First-principles data

[harmonic transition-state theory on r2SCAN+rVV10//rev-vdW-DF2] O₂* → 2 O* over hfac-covered Ir(211) at an hfac density of 1.6 nm⁻², 1.82 nm² cell, hfac: hexafluoroacetylacetonate (remark: the same calculation in rev-vdW-DF2 missed its lab check on clean surfaces' barriers): log10 of the forward rate constant in s⁻¹ at 200 °C = 12.8, log10 of the forward rate constant in s⁻¹ at 300 °C = 12.8, log10 of the forward rate constant in s⁻¹ at 400 °C = 12.8, log10(k_rev/s⁻¹) at 300 °C, per site at unit coverages = -5.5
[harmonic transition-state theory on optB88-vdW//rev-vdW-DF2] dissociation of adsorbed SiH(CH₃)₃ into adsorbed Si(CH₃)₃ and H on Cl-precovered Ru(0001) (5.9 Cl atoms per nm²), lateral cell area: 1.02 nm² (remark: the same calculation in rev-vdW-DF2 missed its lab check on clean surfaces' barriers; may be too fast, as any rise to the separated fragments isn't counted): log10 of the forward rate constant in s⁻¹ at 200 °C = 8.4, log10 of the forward rate constant in s⁻¹ at 300 °C = 9.0, log10 of the forward rate constant in s⁻¹ at 400 °C = 9.4
[harmonic transition-state theory on RPBE//rev-vdW-DF2] the reaction Rh(EtCp)* + H* → Rh* + EtCpH* on Rh(100), EtCpH: 1-ethylcyclopentadiene (remark: the path may rise further; only an estimate, as no saddle converged): log10 of the forward rate constant in s⁻¹ at 200 °C, per site at unit coverages = -14.9, log10 of the forward rate constant in s⁻¹ at 300 °C, per site at unit coverages = -10.4, log10 of the forward rate constant in s⁻¹ at 400 °C, per site at unit coverages = -7.2, log10(k_rev/s⁻¹) at 300 °C, per site at unit coverages = -0.1
[harmonic transition-state theory on rev-vdW-DF2] surface reaction CH₂N(CH)CH₂CH₂N_ads → CHN(CH)CH₂CH₂N_ads + H_ads on CoSi₂(110), Co/Si termination (remark: this method missed its lab check on barriers): log10 of the forward rate constant in s⁻¹ at 200 °C = 9.4, log10 of the forward rate constant in s⁻¹ at 300 °C = 10.2, log10 of the forward rate constant in s⁻¹ at 400 °C = 10.8, log10(k_rev/s⁻¹) at 300 °C, per site at unit coverages = 8.7
[harmonic transition-state theory on r2SCAN+rVV10//rev-vdW-DF2] CH₂N* → CH₂* + N* on the Al-terminated NiAl(100) surface (remark: the same calculation in rev-vdW-DF2 missed its lab check on barriers): log10 of the forward rate constant in s⁻¹ at 200 °C = -0.2, log10 of the forward rate constant in s⁻¹ at 300 °C = 2.2, log10 of the forward rate constant in s⁻¹ at 400 °C = 3.9, log10(k_rev/s⁻¹) at 300 °C, per site at unit coverages = -9.0
[harmonic transition-state theory on r2SCAN+rVV10//rev-vdW-DF2] the reaction AlH(CH3)2Cl* + Cu* → Al(CH3)2Cl* + CuH* on Al/Cu-terminated θ-CuAl2(101) (remark: the same calculation in rev-vdW-DF2 missed its lab check on barriers; a bond is so stretched that an adsorbate may be little more than its pieces; the saddle has no imaginary mode on a rigid slab): log10 of the forward rate constant in s⁻¹ at 200 °C, per site at unit coverages = 7.1, log10 of the forward rate constant in s⁻¹ at 300 °C, per site at unit coverages = 8.0, log10 of the forward rate constant in s⁻¹ at 400 °C, per site at unit coverages = 8.7
[harmonic transition-state theory on rev-vdW-DF2] the reaction Ni(CO)* → Ni* + CO* on Al-terminated Ni2Al3(10-11) (remark: this method missed its lab check on barriers): log10 of the forward rate constant in s⁻¹ at 200 °C = 2.9, log10 of the forward rate constant in s⁻¹ at 300 °C = 4.6, log10 of the forward rate constant in s⁻¹ at 400 °C = 5.8, log10(k_rev/s⁻¹) at 300 °C, per site at unit coverages = 9.9
[harmonic transition-state theory on optB88-vdW//rev-vdW-DF2] reaction CoCp2* → Co(Cp)* + (Cp)* on Co/Si-terminated CoSi(100) precovered with 10.2 H per nm², lateral cell area: 1.56 nm² (remark: the same calculation in rev-vdW-DF2 missed its lab check on clean surfaces' barriers; includes a transfer of charge that depends on the cell, and is probably overstated; a lower path may have been missed; DFT didn't follow the whole path; may be too fast, as any rise to the separated fragments isn't counted): log10 of the forward rate constant in s⁻¹ at 200 °C = -1.8, log10 of the forward rate constant in s⁻¹ at 300 °C = 0.7, log10 of the forward rate constant in s⁻¹ at 400 °C = 2.5
[harmonic transition-state theory on rev-vdW-DF2] the reaction SiHCl3* → SiHCl2* + Cl* on Si-terminated Mo3Si(110) precovered with 3.7 N(CH3)2 per nm², 1.35 nm² cell (remark: this method missed its lab check on clean surfaces' barriers; the barrier may be too high, as the path starts above the reactants' lowest state; the search may have missed a lower arrangement of the layer; a lower path may have been missed; DFT didn't follow the whole path): log10 of the forward rate constant in s⁻¹ at 200 °C = -0.8, log10 of the forward rate constant in s⁻¹ at 300 °C = 1.3, log10 of the forward rate constant in s⁻¹ at 400 °C = 2.8, log10 of the reactive sticking coefficient at 300 °C, neglecting site blocking by the layer = -12.0
[harmonic transition-state theory on RPBE//rev-vdW-DF2] the reaction RuCl2(CO)3* → RuCl(CO)3* + Cl* on Ru/Si-terminated CsCl-type RuSi(110) precovered with 3.1 N(CH3)2 per nm², 0.97 nm² cell (remark: the surface itself rearranges; the barrier may be too high, as the path starts above the reactants' lowest state; may be too fast, as any rise to the separated fragments isn't counted): log10 of the forward rate constant in s⁻¹ at 200 °C = 1.2, log10 of the forward rate constant in s⁻¹ at 300 °C = 3.1, log10 of the forward rate constant in s⁻¹ at 400 °C = 4.5
[harmonic transition-state theory on RPBE//rev-vdW-DF2] Si₂H₆* → SiH₃SiH₂* + H* on Br-precovered, Si-terminated NbSi₂(101̄2) (6.5 Br/nm²), lateral cell area: 1.53 nm² (remark: the surface itself rearranges; an adsorbed state may be short-lived; the saddle has no imaginary mode on a rigid slab; DFT didn't follow the whole path; the reactant is unbound in this method, so this means little): log10 of the forward rate constant in s⁻¹ at 200 °C = -0.6, log10 of the forward rate constant in s⁻¹ at 300 °C = 1.3, log10 of the forward rate constant in s⁻¹ at 400 °C = 2.6
[harmonic transition-state theory on RPBE//rev-vdW-DF2] H₂O* + Br* → HBr* + OH* reaction on the tetragonal polymorph of MoSi₂, (110) surface, Mo/Si-terminated: log10 of the forward rate constant in s⁻¹ at 200 °C, per site at unit coverages = 2.1, log10 of the forward rate constant in s⁻¹ at 300 °C, per site at unit coverages = 3.8, log10 of the forward rate constant in s⁻¹ at 400 °C, per site at unit coverages = 5.0, log10(k_rev/s⁻¹) at 300 °C, per site at unit coverages = 12.5
[harmonic transition-state theory on RPBE//rev-vdW-DF2] the reaction W(C6H6)2* → W(cyclo[CCHCHCHCHCH])(C6H6)* + H* on W(110): log10 of the forward rate constant in s⁻¹ at 200 °C = 7.0, log10 of the forward rate constant in s⁻¹ at 300 °C = 7.9, log10 of the forward rate constant in s⁻¹ at 400 °C = 8.6, log10 of the reaction probability per incident gas molecule at 300 °C = -7.6
[harmonic transition-state theory on optB88-vdW//rev-vdW-DF2] reaction Zr(CH3)(Cp)* → Zr(CH3)* + (Cp)* on Al-terminated D023-ZrAl3(110) (remark: the same calculation in rev-vdW-DF2 missed its lab check on barriers): log10 of the forward rate constant in s⁻¹ at 200 °C = -9.8, log10 of the forward rate constant in s⁻¹ at 300 °C = -5.6, log10 of the forward rate constant in s⁻¹ at 400 °C = -2.6, log10(k_rev/s⁻¹) at 300 °C, per site at unit coverages = 4.4
[harmonic transition-state theory on rev-vdW-DF2] the reaction N2H4* → 2 NH2* on Mo(110) precovered with 5.3 Cl per nm², 1.12 nm² cell (remark: this method missed its lab check on clean surfaces' barriers; the layer rearranges into a higher form than its reference, and a lower one may exist): log10 of the forward rate constant in s⁻¹ at 200 °C = 11.1, log10 of the forward rate constant in s⁻¹ at 300 °C = 11.5, log10 of the forward rate constant in s⁻¹ at 400 °C = 11.8, log10(k_rev/s⁻¹) at 300 °C, per site at unit coverages = -8.9
[harmonic transition-state theory on r2SCAN+rVV10//rev-vdW-DF2] CO₂(ads) → CO(ads) + O(ads) over CO-precovered (8.6 per nm²) Ni/Si-terminated NiSi(111), lateral cell area: 1.16 nm² (remark: the same calculation in rev-vdW-DF2 missed its lab check on clean surfaces' barriers; the layer rearranges into a higher form than its reference, and a lower one may exist): log10 of the forward rate constant in s⁻¹ at 200 °C = 8.0, log10 of the forward rate constant in s⁻¹ at 300 °C = 8.8, log10 of the forward rate constant in s⁻¹ at 400 °C = 9.5